According to DFT (PBEsol), ZrTiAs2Te2 (Imm2) has a volume of 20.8 Å³/atom.
According to r2SCAN+SOC, an indium dopant on a silicon site (In_Si) in V6SiC3 (P21/m) (1 in 4) has a density of states within about 0.4 eV of the Fermi level of 0.641 states/eV per atom.
According to DFT (PBEsol), the (10-10) surface of Pd2NiSb6 (P-31m) (22.9 Å film) has a surface energy of 0.81 J/m2.
At the HSE06 hybrid DFT level, a nickel dopant on an iron site (Ni_Fe) in ferric titanate (C2/c) (1 in 8) shows a substitution energy of 2.46 eV.
According to rVV10, Hf3S4Te2 (P-3m1) has a density of states within about 0.4 eV of the Fermi level of 0.242 states/eV per atom.
According to HSE12s, La2Pd6Al (P-3m1) has a computed band gap of 0.00 eV.
At the Stillinger-Weber (force field) level, CdHg3STe3 (Pmm2) shows a volume of 31.3 Å³/atom.
According to r2SCAN+rVV10, a (001)-oriented surface of Ni2SeTe2 (P-1) (14.9 Å film) has a density of states within about 0.2 eV of the Fermi level of 0.657 states/eV per atom.
According to r2SCAN+D3(BJ)-ATM+SOC, a (100)-oriented surface of Au2Cu2SnSb (I4mm) (6.2 Å film) has a work function of 4.59 eV.
At the HISS level, W substituting for Mo (3-fold site) in HfMoCN (P31m) (1 in 9) shows a density of states within about 0.4 eV of the Fermi level of 0.291 states/eV per atom.
At the DFT (PBEsol) level, a (110)-oriented surface of WCo5Al4 (P4/mmm) (3.9 Å film) shows a density of states within about 0.2 eV of the Fermi level of 0.930 states/eV per atom, a spin polarisation near the Fermi level of -40.08 % and a largest spin moment on one atom of 1.158 μB.
At the vdW-DF-cx level, a (100)-oriented surface of Y2HfRh2 (P4/mbm) (10.4 Å film) shows a work function of 2.65 eV.
At the HISS level, a (11-20)-oriented surface of RbEuS2 (R-3m) (4.1 Å film) shows a computed band gap of 2.29 eV.
According to r2SCAN+SOC, a (110)-oriented surface of Heusler TiPd2Al (Fm-3m) (6.6 Å film) (remark: doubtful) has a density of states within about 0.2 eV of the Fermi level of 0.550 states/eV per atom.
According to r2SCAN+D3(BJ)-ATM+SOC, the (010) surface of Hf2TiMoN2 (Amm2) (14.9 Å film) has a work function of 3.79 eV.
According to r2SCAN meta-GGA, Be2Zn4TeSe5 (Cm) has a volume of 21.9 Å³/atom.
At the r2SCAN meta-GGA level, Ca2IrRhO6 (C2/m) shows a density of 6.946 g/cm³, a mean distance to the nearest neighbour of 2.070 Å, a lattice constant a of 9.811 Å, a lattice constant b of 3.153 Å, a lattice constant c of 7.285 Å and a β of the conventional cell of 90.06 °.
At the HSE06 hybrid DFT level, neutral interstitial arsenic (As_i) in K2PtAs2 (C2/c) (30-atom cell) (remark: doubtful) shows a computed widest gap near the Fermi level of 0.506 eV.
According to rVV10, a titanium dopant on a tin site (Ti_Sn) in HfSnPtS6 (P3m1) (1 in 4) has a substitution energy of -2.31 eV.
At the r2SCAN+rVV10 level, In substituting for Pb (site 2 of 3) in Pb6CdTe7 (I4/mmm) (1 in 12) shows a substitution energy of 0.42 eV.
According to r2SCAN+D3(BJ), a 2D form of TeSe2 (C2) (1 layer) has a computed smallest direct gap of 2.106 eV.
According to HSE06 hybrid DFT, a sulfur dopant on an oxygen site (S_O) (2-fold site) in Sc2V2O7 (C2/m) (7.14% S) has a computed gap between filled and empty levels of 2.232 eV, a net spin moment of the cell of 4 μB and a largest spin moment on one atom of 0.806 μB.
According to r2SCAN+rVV10, a selenium dopant on a sulfur site (Se_S) (site 4 of 8) in Ta2NbWS8 (P3m1) (1 in 32) has a lattice constant a of 3.294 Å, a lattice constant c of 24.76 Å, a mean distance from the doped site to its 3 nearest neighbours of 2.601 Å and a change in volume per atom of 0.562 %.
At the DFT (PBEsol) level, an oxygen dopant on a fluorine site (O_F) in PrSF (P4/nmm) (12.5% O) shows a computed gap between filled and empty levels of 0.000 eV.
According to r2SCAN+SOC, a 2D form of PtNb2S4Se2 (C2/m) (1 layer) has a work function of 5.36 eV.
At the GAM level, the (100) surface of RuB (Immm) (8.7 Å film) shows a work function of 4.66 eV.
At the HSE06 hybrid DFT level, Y substituting for Bi (6-fold site) in pilsenite (Bi4Te3) (R-3m) (1 in 16) shows a substitution energy of -3.36 eV.
At the DFT (PBEsol) level, a (010)-oriented surface of PbSnSTe (P21/m) (6.5 Å film) shows a surface energy of 0.43 J/m2.
According to DFT (PBEsol), a (10-10)-oriented surface of LiTl2TiCl6 (R-3) (6.0 Å film) has a magnetic moment of 0.10 μB/atom.
At the DFT (PBEsol) level, the (10-10) surface of MgHfAs2 (R-3m) (5.5 Å film) shows an ionization potential of 4.10 eV.
At the SevenNet-0 (machine-learned potential) level, BiInO3 (Pnma) shows a formation energy of -1.41 eV/atom.
According to HSE06 hybrid DFT, a (110)-oriented surface of RhPt2Al3 (P4/mmm) (4.1 Å film) has a work function of 4.91 eV.